Computed values

Crystal; Symmetry; Case; Functional; Result
AlScF6; R-3, rhombohedral; (10-14) surface plane; DFT-r2SCAN; surface energy γ 1.0 J/m²
Hg9Lu2Ge4F24; P-1, triclinic; wavelength: 633, thickness: 10; r²SCAN+D4; ΔR between polarizations at 633 nm 61 points
Be2CdTe3; Cc, monoclinic; -; r²SCAN+rVV10; bulk modulus B 53 GPa
TaCuSr2O6; C2/m, monoclinic; -; r²SCAN+U; "largest local moment 1.03 μB; magnetization 0.00 T; energy by which FM order is favored over the best competing order -86 meV per magnetic atom"
Lu2PoS2; Immm, orthorhombic; -; r²SCAN+rVV10; calculated energy gap 1.6 eV
scandium monotelluride (ScTe); P4/nmm, tetragonal; -; DFT (LDA); spin-fluctuation repulsion parameter μₛ 0.18
Ga6W7P6O24Te14; P3, trigonal; -; HSE06+D3; "calculated minimum direct band gap 1.80 eV; calculated density 6.38 g/cm3; ΔE vs. competing phases 71 meV/atom"
V6PtHgBa10O24; P-3, trigonal; -; r²SCAN+U; atomic volume 18 Å³ per atom
AlLa3Te6; Cmc21, orthorhombic; temperature: 300; DFT-r2SCAN; κ_L,c(300 K) from DFT (r2SCAN) + phonon BTE 1.48 W m⁻¹ K⁻¹
LuC; Fm-3m, cubic; wavelength: 633, thickness: 10; DFT-r2SCAN; "a* 1; b* value 3; C* value in CIELAB colour space 4; solar absorptance α_s (flat surface) 21 %; visible light transmittance of a film 10 nm thick 54 %; hyperbolic bandwidth 0.00 eV"
MnMo2B2; P4/mbm, tetragonal; -; DFT-r2SCAN; "current spin polarization (I_maj − I_min)/(I_maj + I_min) 0.00 %; smallest principal value of the plasma frequency tensor 3.09 eV; ω_p (maximum over directions) 3.30 eV; product of bulk resistivity and electron mean free path 19.0 10⁻¹⁶ Ω m²; best-axis ρλ product 17.9 10⁻¹⁶ Ω m²; worst-axis ρλ product 19.6 10⁻¹⁶ Ω m²"
MoTi2ZnO8; P2/c, monoclinic; -; r²SCANh; "calculated minimum direct band gap 3.64 eV; calculated density 5.09 g/cm3"
Sc2HfN3; P-3m1; -; Ziman's formula (on r²SCAN's electron-phonon coupling, with PBEsol's spin-orbit correction); temperature coefficient of the phonon-limited resistivity at room temperature (r2SCAN, with any spin-orbit correction) 0.493 % per K
indium(III) antimonide (InSb); Pbam, orthorhombic; -; r²SCAN+rVV10; magnetic moment per atom 0.0 μB per atom
rhombohedral copper scandium oxide; -; -; r²SCAN, Reuss's bound at 300 K; bulk modulus (Reuss bound) at room temperature calculated with r²SCAN 139.5 GPa
PtFeP6; Pn-3, cubic; -; DFT-r2SCAN; atomic volume 15 Å³ per atom